First-principles data

When the aqueous cleavage of the Ge-O bond of Ge(GeH3)2(OH)-OGeH3 (a cluster model of germanium's native oxide) by HF with H3O⁺ (1 M pre-complexed etchant, +3 explicit H2O, direct reaction, no adduct formed) is calculated with r2SCAN-D4/SMD//B3LYP-D4 (remark: this method missed its lab check; a lower path may exist), the Gibbs energy barrier at 25 °C (largest rise from the reactants or any minimum reached first, even off the path) is 23.2 kJ/mol and the log10 of the Eyring rate per bond in s⁻¹ (25 °C, 1 mol/L of preassociated etchant) is 8.7.
When Zr on Hf's site in HfO2 in Pca21 (net spin 0 μB at charge 0 and 1 μB at charge -1) is calculated with DD-r2SCAN (remark: the host itself traps this carrier about as well), the transition level above valence band (0/-1) is 6.11 eV and the transition level below conduction band (0/-1) is 0.77 eV.
When V_O defect in amorphous In-Ga-Zn oxide, In/Ga/Zn = 3/2/1 (structure 6, 174 atoms per cell) is calculated with HISS + transition-state theory with r2SCAN prefactors (remark: a learned potential made the glass; not checked against measurements; corrected for the glass's own relaxation), the log10 of the defect's diffusivity in cm²/s (charge +2, at 100 °C) is -27.2, the log10 of the defect's diffusivity in cm²/s (charge +2, at 200 °C) is -21.4, the log10 of the defect's diffusivity in cm²/s (charge +2, at 300 °C) is -17.6 and the log10 of the defect's diffusivity in cm²/s (charge +2, at 400 °C) is -15.0.
When a surface Al atom (bonded to 3 N and F; 1.8 Å below the adsorbate-free surface's top heavy atom; one of 3 alike) beside reacted SiMe3Cl (split into C3H9Si (on F) and Cl (on Al)) on AlN(0001) with a 3:4 ratio of adsorbed F to top-layer Al (coverage = 1.00/nm2) is calculated with PBEsol ΔSCF on r2SCAN+rVV10 geometries (remark: its lab check passed, but had no case like this; the slab has an unscreened polarization field; the slab's own field lowers the top's lines by roughly 0.55 eV against the substrate's; other products may be lower), the core-level Al 2p3/2 binding-energy shift (relative to the substrate's own line) is 0.87 eV.